Calculated properties

LiCoP3O9 (space group P212121), element: Li by r2SCAN+U -> average lithium binding energy E$_{b}$ 5.13 eV/atom, mean deinsertion voltage from the starting composition to the Li-free host 5.13 V, (V$_{filled}$ − V$_{empty}$)/V$_{empty}$ for Li insertion -0.7 %, E$_{hull}$ of the fully Li-depleted phase (that phase excluded from the hull) 18 meV atom⁻¹, V$_{avg}$ for complete Li removal 5.13 V